Calculated properties

[scalar-relativistic LDA] an isolated pair of neutral Zn atoms, lowest electronic state found, relative to the separate atoms (remark: not checked against measurements): interaction energy at a separation of 2 Å = 0.991 eV, interaction energy at a separation of 2.2 Å = 0.239 eV, interaction energy at a separation of 2.4 Å = -0.077 eV, interaction energy at a separation of 2.6 Å = -0.194 eV, interaction energy at a separation of 2.8 Å = -0.220 eV
[r2SCAN+rVV10] SiO₂(101) (α-cristobalite, single SiOH: 4.9 nm⁻²), Ga atom (in CH4GaO; bonded to O and C, and to 2 O of the surface) of the adsorbed product of the step O-GaMe2* + H2O → O-GaMe(OH)* + CH4 (earlier: GaMe3 binds at O-H and loses Me as CH4), surface coverage 0.61 nm⁻² (remark: the product may have lower forms): bond length d(Ga-O) = 1.82 Å, bond length d(Ga-C) = 1.93 Å, length of the shortest bond from gallium to surface oxygen = 1.81 Å, longest Ga–O bond length to the surface = 2.16 Å, height relative to the topmost heavy atom of the surface before adsorption = 1.0 Å
[ωB97M-V//PBE0-D3(BJ)] the gas-phase reaction Si(OiPr)4 → Si(OiPr)3 + OiPr (remark: not checked against measurements): DH_298 (bond dissociation enthalpy) = 537.7 kJ/mol, reaction Gibbs free energy at 298 K and 1 bar = 473 kJ/mol, reaction Gibbs free energy at 500 K and 1 bar = 427 kJ/mol, reaction Gibbs free energy at 700 K and 1 bar = 380 kJ/mol
[RPBE//rev-vdW-DF2] elementary step CHC(CF₃)O* + * → CF₃CO* + CH* on Ir(211) (remark: not checked against measurements): reaction energy at infinite separation of the adsorbed species = -0.51 eV